DFT results

the transition state of the gas-phase protolysis Ta(CH3)3ClF + HF → Ta(CH3)3F2 + HCl (singlet path) was studied in ωB97X-D3(BJ), where its Ta-Cl distance (breaking bond) equals 2.70 Å, its Ta-Cl Mayer bond order (breaking bond) equals 0.51, its H-F distance (breaking bond) equals 1.13 Å, its H-F Mayer bond order (breaking bond) equals 0.47, its Ta-F distance (forming bond) equals 2.16 Å and its Ta-F Mayer bond order (forming bond) equals 0.48. Within transition-state theory on r2SCAN+rVV10, a single zirconium adatom at the B-type step edge, with its triangular microfacet, on copper (111) (remark: this method missed its lab check on barriers; the adatom is metastable, as it's lower once it enters or rearranges the surface) is found to have a rate per path of descending the step by a hop (25 °C) of 2.4e-05 s⁻¹, a rate per path of descending the step by a hop (100 °C) of 0.058 s⁻¹, a rate per path of descending the step by a hop (250 °C) of 410 s⁻¹ and a rate per path of descending the step by a hop (400 °C) of 56000 s⁻¹.